At the r2SCAN meta-GGA level, the dilute point defect F_P in CaPd2P2 in I4/mmm shows a heat of solution at saturation of 3.29 eV and a change of volume of 11.2 Å³ per solute atom.